Simulation summary

## α-Al2O3 [R-3c], Cl on O's site next to Zr on Al's site, charge 0, spin 1, about C1 symmetry, nucleus: Al with 5 O at 1.77 to 2.04 Å and 1 Cl at 2.11 Å, 4.0 Å from the atom with the most spin
PBEsol on HSE06 geometries results
remark: the ground state is unsure
quadrupole coupling constant CQ(²⁷Al): -6.85 MHz
Voronoi atomic spin population ρ: 0.026 electrons

## wurtzite AlN [P63mc], B on Al's site next to O on N's site, charge 0, spin 1/2, about Cs symmetry, nucleus: Al with 4 N at 1.87 to 1.92 Å, 3.09 Å from the atom with the most spin, mean of 2 alike
PBEsol on HSE06 geometries results
remark: the sign means little, as η is near 1
quadrupole coupling constant CQ(²⁷Al): -2.40 MHz